formula, symmetry, case, method, remark, result
InGaZnO4 quenched into the amorphous state at 270 K ps⁻¹, -, "In atom (bonded to 5 O at 2.05 to 2.27 Å), melt-quench model no. 7, without defects", LAK on r2SCAN geometries, "such values missed their lab check, which had only other elements; a learned potential made the glass", ¹¹⁵In C_Q -190 MHz
a-SiO2 with a surface OH coverage of 4.1 per nm², -, "MoOF4 adsorbed on a full inhibitor layer of (dimethylamino)trimethylsilane (bound by SiMe3(NMe2) + H* → SiC3H9* + C2H7N; 2.8 per nm²), less one molecule per cell,, 1.45 nm² supercell, gas pressure 10 Pa", transition-state theory on HSE06-D3(BJ)//r2SCAN+rVV10, not checked against measurements; one patch of a glass that a learned potential made; the slab has a lower form; with estimated vibrations, "common logarithm of the fraction of sites occupied by the intact molecule at equilibrium at 400 °C, disregarding reactions -7.2"
hydrogen interstitial (H_i) in amorphous Ga-Zn oxide with Ga:Zn = 5:1, -, "sample #4 (174 atoms), Fermi level at the CBM, relative to ½H2", HSE06 hybrid DFT, a learned potential made the glass; not checked against measurements, "min. E_f over sites (charge state +1) -0.46 eV; minimum formation energy across sites in the -1 charge state, excluding non-hydride configurations at -1 0.25 eV"
an isolated pair of neutral Li and Sr atoms, -, lowest electronic state found, scalar-relativistic r2SCAN, -, HOMO level at 0.35 Å separation -3.60 eV; HOMO level at 0.4 Å separation -3.49 eV; HOMO level at 0.45 Å separation -3.48 eV; HOMO level at 0.5 Å separation -3.41 eV; HOMO level at 0.6 Å separation -3.26 eV; HOMO level at 0.7 Å separation -3.05 eV
amorphous oxide of In and Ga in the atomic ratio 1:1, -, "In atom (bonded to 5 O; 3.95 Å from the defect) at interstitial H (charge -1; as H on metal; nearest metals In at 1.8 Å, Ga at 2.3 Å, Ga at 2.9 Å, In at 3.0 Å and Ga at 3.2 Å)", r2SCAN meta-GGA, "not checked against measurements; a learned potential made the glass; usually not the lowest form at this charge; without the cell's charged background, about 0.2 eV higher per unit of positive charge; with the core hole its sign may differ", initial-state In 1s core-level binding energy shift relative to the In average in the defect-free film 0.07 eV; initial-state In 1s core-level binding energy shift relative to the same atom in the defect-free structure -0.02 eV
bare Pt(111) surface relative to amorphous HfO2 with 6.7 OH nm⁻², -, "initial uptake of tetrakis(dimethylamido)hafnium after the inhibitor 3-hexyne (100 Pa; a full layer wherever it stays), partial pressure of the precursor: 10 Pa", transition-state theory on rev-vdW-DF2//r2SCAN+rVV10 (no better than guessing on published processes), "this method missed its lab check on sticking probabilities; first steps on ideal surfaces, not a film's selectivity; one patch of a glass that a learned potential made; this approach missed its lab check on selectivity; uptake on Pt(111) is rough", log10(R_Pt(111)/R_HfO2) for uptake at 150 °C -19.4; log10(R_Pt(111)/R_HfO2) for uptake at 250 °C -17.6; log10(R_Pt(111)/R_HfO2) for uptake at 350 °C -16.1
the gas-phase dissociation TeCl(NEtMe)⁻ → TeCl + NEtMe⁻, -, -, ωB97M-V//ωB97X-D3(BJ), not checked against measurements, ΔE of dissociation at 0 K 2.84 eV
"N2H4 adsorbed on TiN(111), with a full layer of O in the places of the next N, and H on one O in three", -, "coverage 1.08 per nm², reacted: N2H5 (with H from the surface, unbound)", rev-vdW-DF2, not checked against measurements; an idealized termination; other products may be lower, reactive adsorption energy relative to the gas-phase molecule (negative = exothermic) -0.93 eV
"unsupported w-ZnO(0001) film (P6_3mc, 6 cation layers)", -, "2 by 2 cell, the positive face taking up 2 F⁻ and the negative face the same number of H⁺ for every 36 Å²", r2SCAN+rVV10, not checked against measurements; sensitive to the arrangement of H; the k-mesh can miss a band edge, electron affinity of the P+ face measured from the bulk E_C 5.74 eV; depth of the bulk conduction band minimum below the vacuum level of the negative polar face 3.65 eV
"(Sc, Nb):Hf0.5Zr0.5O2, antipolar orthorhombic Pbca, Sc/(all cations) = 12.5%, Nb/(all cations) = 12.5%", -, "0 GPa, Hf12Zr12Sc4Nb4O64 quasirandom supercell, single configuration", r2SCAN+rVV10, not checked against measurements, calculated E_gap (counting any defect levels) 3.5 eV
SiH3SiH2 on Si-terminated tetragonal MoSi2(112) in the presence of preadsorbed oxygen (7.3 × 10¹⁴ atoms/cm²), -, A = 1.24 nm², RPBE//rev-vdW-DF2, the same calculation in rev-vdW-DF2 missed its lab check on clean surfaces; the surface itself rearranges; the layer rearranges into a lower form than its reference; the layer has a lower arrangement that the search missed; may include a further rebuilding of the surface, "formation energy relative to SiH4(g) and H2(g) -0.16 eV; change in adsorbate binding energy from the clean surface (positive = weakened, negative = strengthened) 0.21 eV"
amorphous oxide of In and Zn in the atomic ratio 1:2, -, "Zn atom (bonded to 4 O; 3.07 Å from the defect) at interstitial H (charge +1; as a hydroxyl; nearest metals Zn at 2.5 Å, Zn at 2.5 Å, In at 2.7 Å, In at 2.9 Å and Zn at 3.1 Å)", LAK on r2SCAN geometries, such values missed their lab check; a learned potential made the glass; includes a lasting rearrangement of the glass, nuclear quadrupole coupling constant C_Q of ⁶⁷Zn -11.0 MHz
Σ9 (771)/(-5-57) asymmetrical [1-10] tilt grain boundary in fcc iridium, -, -, r2SCAN + Landauer transport, this method missed its lab check, "AR 0.599 fΩ m²; electron reflection coefficient R (mean), (771) side incidence 55.0 %; electron reflection coefficient R (mean), (-5-57) side incidence 53.0 %; conductance per area from the Landauer formula 0.9013 ×10¹⁵ S/m²"
β-silicon nitride, -, "O at an interstitial site, neutral defects, 1 × 10²⁰ cm⁻³, directionally averaged", r2SCAN + T-matrix and Boltzmann transport, this method missed its lab check; this method makes the pure crystal's conductivity far too high, added lattice thermal resistivity Δ(1/κ_L) at room temperature 2.5 m K/kW
SiF3I adsorbed on Si-terminated Mo3Si(110), -, -, detailed balance with unit sticking on r2SCAN+rVV10//rev-vdW-DF2, the same calculation in rev-vdW-DF2 missed its lab check on binding energies, log10(k_d/s⁻¹) for desorption at 200 °C 11.1; log10(k_d/s⁻¹) for desorption at 300 °C 11.9; log10(k_d/s⁻¹) for desorption at 400 °C 12.4
bixbyite yttrium oxide, -, "defect pair of Si on the Y site and an O interstitial, Y site (6 × O, 2.25–2.33 Å), q = -1", r2SCAN meta-GGA, -, Bader effective charge of an individual O atom at a distance of 3.4 Å from the defect center -1.42 e; q_Bader(O) averaged over 2 atoms 3.5 Å from the defect center -1.44 e; Bader effective charge of an individual O atom at a distance of 3.6 Å from the defect center -1.44 e; Bader effective charge of an individual O atom at a distance of 3.7 Å from the defect center -1.44 e; Bader effective charge of an individual Y atom at a distance of 3.7 Å from the defect center 2.20 e; Bader effective charge of an individual O atom at a distance of 3.8 Å from the defect center -1.43 e
a-HfO2 with a surface OH coverage of 6.7 per nm², -, "reaction HfCl4 → HfCl3* + Cl* at a full inhibitor layer of butanethiol (bound by BuSH + OH* → C4H9S* + H2O; 3.3 per nm²), supercell area of 1.19 nm²", optB88-vdW//r2SCAN+rVV10, not checked against measurements; an unconfirmed saddle; one patch of a glass that a learned potential made, "transition-state level, with the zero of energy at the separated reactants -0.86 eV; energy barrier with respect to the adsorbed state 0.63 eV; inhibitor-induced shift in transition-state energy (inhibited minus uninhibited surface, each at its best site) 1.14 eV"
"breaking of the In-As bond in a cluster model of InAs, In(OH)2(H2O)-AsH2, on reaction with OH⁻ in the aqueous phase", -, "3 additional explicit water molecules, 1 M etchant, hydrolysis", LC-ωPBE-D3(BJ)/SMD//B3LYP-D4, "this method missed its lab check; the change with temperature is unreliable; the metal has fewer neighbors than in many solids, so may react far more easily than its film; the metal may hold too few waters; ωB97M-V's barriers on metals are below measured ones", common logarithm of the transition-state theory (TST) rate per bond per second in 1 molar etchant at 80 °C -3.1
alpha-Al2O3, R-3c, "P on O's site, net spin 0 μB at charge +1 and 1 μB at charge 0", HISS, "a lower electronic state was found; one vibration describes it poorly; such barriers missed their lab check, and real ones can be far lower", "classical e⁻ capture barrier (CCD curve crossing, q_initial = +1) 0.61 eV; Marcus activation energy for electron capture by the defect in charge state +1 0.50 eV"
amorphous MoO3 with 4.1 OH per nm² (a model of molybdenum's native oxide), -, "MoO2Cl2 adsorbed on a full inhibitor layer of (dimethylamino)trimethylsilane (bound by SiMe3(NMe2) + H* → SiC3H9* + C2H7N; 2.7 per nm²), less one molecule per cell,, 1.46 nm² cell", HSE06-D3(BJ)//r2SCAN+rVV10, not checked against measurements; one patch of a glass that a learned potential made, "adsorption energy of the intact molecule, negative when bound -1.00 eV"
4H-silicon carbide, "P6_3mc, No. 186", "W on the Si site, polytype: 4H, site: Si (k), charge: +1, electron spin: 1/2, symmetry: ~Cs", PBEsol on HSE06 geometries, -, integrated spin density summed over all C sites 0.19 electrons; integrated spin density summed over all Si sites 0.20 electrons; integrated spin density summed over all W sites 0.61 electrons
H-covered Si(001)-2×1 with unrebonded SB steps, -, "reaction H* + H* → H2(g) (recombinative desorption) at two neighbouring atoms of a step's edge (Ge-H and Ge-H), surface supercell of 4.73 nm²", HSE06-D3(BJ)//r2SCAN+rVV10 with a CCSD(T) cluster correction, "not checked against measurements; a state with two lone dangling bonds may have a lower, spin-polarized form", surface reaction energy excluding product desorption 2.01 eV
C2H4 on Mo(110), -, -, optB88-vdW//rev-vdW-DF2, the same calculation in rev-vdW-DF2 missed its lab check, adsorption energy E_ads (negative = bound) -1.66 eV; formation energy relative to CH4(g) and H2(g) 0.65 eV
gas-phase reaction V(OtBu)4 → V(OtBu)3 + OtBu, -, -, a collision-limit estimate on PBE0-D3(BJ), not checked against measurements, "maximum possible log10 k∞ at 200 °C, k∞ in s⁻¹ -15.2; maximum possible log10 k∞ at 300 °C, k∞ in s⁻¹ -8.7; maximum possible log10 k∞ at 400 °C, k∞ in s⁻¹ -4.1"
gas-phase reaction [La(OiPr)3]2 → 2 La(OiPr)3, -, -, PBE0-D3(BJ), not checked against measurements, "heat of dissociation at 298 K 219.9 kJ mol⁻¹; reaction entropy ΔS_r (298 K, 1 bar) 239 J/(mol K)"
non-crystalline HfO2 layer over a non-crystalline SiO2 underlayer, -, O atom (bonded to 1 H at 0.98 Å and 2 Si at 1.77 to 1.78 Å; bonded to the added H; 5.8 Å into the amorphous SiO2 from the interface) at interstitial H (charge +1; 5.7 Å into the amorphous SiO2 from the interface) in a stack, r2SCAN ΔSCF on HSE06 geometries, atoms' shifts narrowly missed their lab check; one small model of the interface; includes this model's interface dipole, core-level shift (CLS) of O 1s from its mean binding energy inside the pristine (defect-free) amorphous HfO2 5.40 eV
gas-phase dissociative attachment (e + GeF(OH) → OH + GeF⁻), -, -, PBE0-D3(BJ)//ωB97X-D3(BJ), not checked against measurements, thermochemical onset at 0 K 3.45 eV
gas-phase reaction Hf(N(CH3)2)4 → HfH(N(CH3)2)3 + CH3NCH2, -, -, ωB97M-V//PBE0-D3(BJ), this method missed its lab check on main-group barriers; the saddle lies below the separated products, "ΔH‡(298 K), single step 167.1 kJ mol⁻¹"
defective WZ ZnO with an uncompensated vacancy fraction of 2.08% on the O sublattice, -, "mechanically free, Zn48O47 cell, lowest of the unconstrained pathways found for reversing the polarization of 48 formula units", HSE06 on r2SCAN+rVV10 geometries, not checked against measurements, polarization switching barrier 52.8 meV per formula unit
"O-containing (110) twin boundary of NiSi (structure type MnP, O in interstitial positions)", -, areal solute density 1.47 atoms/nm², PBEsol + Landauer transport, the same calculation in r2SCAN missed its lab check on pure metals' clean boundaries; may not be converged, ΔRA relative to the clean boundary 0.5 fΩ m²; AR 1.65 fΩ m²; average electron reflection coefficient 50.5 %; conductance per area from the Landauer formula 0.3057 ×10¹⁵ S/m²
B2 LuZn, -, at the r2SCAN equilibrium geometry, r2SCAN + SOC + Boltzmann transport with a constant relaxation time, the same calculation in r2SCAN missed its lab check on Hall coefficients for a constant mean free path; the mean Hall coefficient's sign depends on the scattering that is assumed, ordinary low-field Hall coefficient R_H at 295 K (negative for electrons) 1.06 ×10⁻¹⁰ m³/C
subsurface F_i in W(110), -, "areal fluorine concentration 1.8 nm⁻², lowest-energy configuration with the atom in the first 2.15 Å below the surface", rev-vdW-DF2, -, largest shift in a host atom's position 0.64 Å; host-lattice strain energy 3.01 eV